Simulation summary

Mn12SiGe3 [Pm-3m] / r²SCAN (remark: doubtful: the cells may be in different spin or electronic states, so their differences needn't come from the stated change) / crystallographic density Dx: 7.392 g/cm³ / mean nearest-neighbour (NN) spacing: 2.533 Å / unit-cell edge length a: 5.880 Å / average distance from Ge to its 8 nearest neighbors: 2.556 Å / average distance from Si to its 8 nearest neighbors: 2.519 Å